DFT results

| crystal | space group | functional | result |
|---|---|---|---|
| KCN | No. 44 | DFT (r2SCAN) | mean atomic volume 22.6 Å³ per atom |
| KFe(CN2)2 | No. 122 | DFT (r2SCAN) | calculated VBM–CBM gap 1.49 eV |
| LiSbO3 | No. 52 | DFT-PBE | ρ_calc 5.19 g/cm3; energy relative to competing phases -56 meV atom⁻¹; cohesive energy per atom 4.38 eV/atom |
| rubidium manganese vanadium oxide Rb2MnVO4 | No. 82 | DFT (r2SCAN) | maximum local moment m_max 3.85 μB; volume magnetization μ_0M 0.34 T; magnetic energy difference ΔE = E_other − E_FM (lowest-energy other order) -24 meV per magnetic atom |